{"formula": "H3P7O9", "sg": "P-1", "xc": "r²SCAN", "density ρ [g/cm³]": 1.91, "energy of cohesion [eV/atom]": 4.40}
{"formula": "La4V3O16P", "sg": "P1", "xc": "r²SCAN", "density ρ [g/cm³]": 5.04, "E_hull (compound itself excluded from the hull) [meV atom⁻¹]": 11, "energy of cohesion [eV/atom]": 6.54}
{"formula": "CrWNb3SiB2", "sg": "Fmm2", "xc": "LDA", "density ρ [g/cm³]": 9.37, "E_hull (compound itself excluded from the hull) [meV atom⁻¹]": 21, "DOS at EF [per eV per atom]": 0.40}
{"formula": "TcMo2PaIn17O36", "sg": "P1", "xc": "r²SCAN", "density ρ [g/cm³]": 7.17, "E_hull (compound itself excluded from the hull) [meV atom⁻¹]": 36, "energy of cohesion [eV/atom]": 4.90}
{"formula": "Zr3Si", "sg": "P42/n", "xc": "r²SCAN", "density ρ [g/cm³]": 6.06, "E_hull (compound itself excluded from the hull) [meV atom⁻¹]": 24, "energy of cohesion [eV/atom]": 6.03, "DOS at EF [per eV per atom]": 1.02}
{"formula": "LiCuGa2S4", "sg": "I-42m", "xc": "r²SCAN", "density ρ [g/cm³]": 3.69, "E_hull (compound itself excluded from the hull) [meV atom⁻¹]": 18, "energy of cohesion [eV/atom]": 3.81}
{"formula": "Nb3Y2Ge4", "sg": "Pnma", "xc": "r²SCAN", "density ρ [g/cm³]": 7.29, "E_hull (compound itself excluded from the hull) [meV atom⁻¹]": -84, "energy of cohesion [eV/atom]": 5.60, "DOS at EF [per eV per atom]": 0.33}
{"formula": "Cu4AcBa", "sg": "C2/m", "xc": "r²SCAN", "density ρ [g/cm³]": 7.28, "E_hull (compound itself excluded from the hull) [meV atom⁻¹]": 36, "energy of cohesion [eV/atom]": 3.60, "DOS at EF [per eV per atom]": 0.58}